Within r2SCAN, Al segregated at the Σ9 (221)[1-10] symmetric tilt grain boundary in fcc Cu (1 solute atom per 0.77 nm²) (remark: not checked against measurements) is found to have a FS segregation energy with the solute in its most stable site on either fracture surface, substitutional site in bulk Cu as zero (negative = bound) of -0.15 eV.